Formula, Space group, Method, Result
orthorhombic Al4PBi2Sb, Pmm2, GW (G0W0@PBE), calculated bandgap 0.75 eV
trigonal yttrium oxyfluoride, -, DFT (PBE), hole effective mass (harmonic mean over directions) 2.683 m₀